First-principles data

DFT-PBEsol gives Mg6Zn2Se5STe2 (Fmm2) (remark: doubtful) a directionally averaged hole effective mass (harmonic mean) of 0.676 m0.

DFT-r2SCAN predicts that CdGa4Sb4S (R3m) has a directionally averaged hole effective mass (harmonic mean) of 0.075 m0.

DFT-r2SCAN gives Sc4S5Se (C2/m) (remark: doubtful) a directionally averaged hole effective mass (harmonic mean) of 0.679 m0.

r²SCAN+D3(BJ) gives VSe2H (R3m) a directionally averaged hole effective mass (harmonic mean) of 2.036 m0.